Computed values

Calculations on BaZrSb2O8 [P-3m1] (on the lattice of BaZrP2O8) with SevenNet-l3i5 (machine-learned potential) yield a lowest zone-center optical phonon frequency (negative if imaginary) of -212.6 cm⁻¹.

With DFT (r2SCAN), we obtain for tetragonal Ca2InGaN2 (calcium indium gallium nitride) [P4mm, #99] (pressure: 3 GPa) (remark: without LO-TO splitting) a top zone-centre optical mode of 722 cm⁻¹.